{"compound": "CaY2Au3", "space_group": "P4/mmm", "method": "r2SCAN", "wavelength (dip in reflectance) [nm]": 460, "reflectance (dip in reflectance) [%]": 28}
{"compound": "SrMnNiP2", "space_group": "I-4m2", "method": "r2SCAN", "wavelength (dip in reflectance) [nm]": 490, "reflectance (dip in reflectance) [%]": 32}
{"compound": "Mn", "space_group": "I4/mmm", "method": "r2SCAN", "wavelength (dip in reflectance) [nm]": 400, "reflectance (dip in reflectance) [%]": 29}
{"compound": "Cr3Ni", "space_group": "Pm-3n", "method": "r2SCAN", "wavelength (dip in reflectance) [nm]": 660, "reflectance (dip in reflectance) [%]": 55}
{"compound": "Zr2Zn2InAl", "space_group": "P-6m2", "method": "r2SCAN", "wavelength (dip in reflectance) [nm]": 440, "reflectance (dip in reflectance) [%]": 41}
{"compound": "Y2Au3Ga5", "space_group": "P-4m2", "method": "r2SCAN", "wavelength (dip in reflectance) [nm]": 410, "reflectance (dip in reflectance) [%]": 50}
{"compound": "Zr4Ru7Ge6", "space_group": "Im-3m", "method": "r2SCAN", "wavelength (dip in reflectance) [nm]": 460, "reflectance (dip in reflectance) [%]": 50}
{"compound": "Sr4Au2O", "space_group": "I4/mmm", "method": "r2SCAN", "wavelength (dip in reflectance) [nm]": 400, "reflectance (dip in reflectance) [%]": 7}